Calculated properties

| Formula | Symmetry | Method | Result | experiment |
|---|---|---|---|---|
| Ni4YPSe4 | C2/m | r2SCAN+rVV10 | density 6.12 g/cm³; energy above competing phases 75 meV/atom; cohesive energy 4.63 eV/atom; states at Fermi level 0.47 per eV per atom | - |
| scandium indium selenide Sc3InSe6 | C2/m | r2SCAN+rVV10 | density 4.77 g/cm³; energy above competing phases 55 meV/atom; cohesive energy 4.75 eV/atom | - |
| orthorhombic VCaO3 | Pnma | r2SCAN+U | density 4.29 g/cm³; energy above competing phases -3 meV/atom | density 4.291 g/cm³ (perovskite type, X-ray cell volume) |
| PrH3 | C2/m | r²SCAN | density 5.70 g/cm³; energy above competing phases 33 meV/atom | PrH3 (amorphous): density 5.5 g/cm³ |